{"compound": "Nb6Mo5Ru", "space_group": "Immm", "method": "r2SCAN", "mean Bader basin volume (Nb) [Å³]": 14.7, "mean Bader basin volume (Mo) [Å³]": 18.1, "mean Bader basin volume (Ru) [Å³]": 19.7}
{"compound": "BaNpO4(OH)·H2O", "space_group": "P-1, no. 2", "method": "r2SCAN", "electrons per atom (filled shells, O 2p)": 4.7, "band centre from the valence band top (filled shells, O 2p) [eV]": -2.29, "electrons per atom (filled shells, H 1s)": 0.3, "band centre from the valence band top (filled shells, H 1s) [eV]": -6.40}